DD-RSH-CAM gives Mo on Zn's site in Zn4SeS3 (P-43m) (an ordered alloy) a nearest-neighbour Mo–S distance, charge state +2 of 2.30 Å, an off-center displacement of Mo (charge state +2) of 0.02 Å, a nearest-neighbour Mo–S distance, charge state +1 of 2.37 Å, an off-center displacement of Mo (charge state +1) of 0.22 Å, a nearest-neighbour Mo–S distance, charge state 0 of 2.41 Å and an off-center displacement of Mo (charge state 0) of 0.28 Å.

DD-RSH-CAM predicts that interstitial Mo in galena (PbS) (Fm-3m) has a nearest-neighbour Mo–S distance, charge state +4 of 2.33 Å, a nearest-neighbour Mo–S distance, charge state +3 of 2.43 Å, a nearest-neighbour Mo–S distance, charge state +2 of 2.46 Å and a nearest-neighbour Mo–S distance, charge state +1 of 2.47 Å.